Calculated properties

- YNbSi(001) surface (I4/mmm), t_film = 15.5 Å: HSE06 calculated bandgap 0.00 eV
- RuRh2Ga3(110) surface (P4/mmm), t_film = 8.5 Å: HISS calculated bandgap 0.00 eV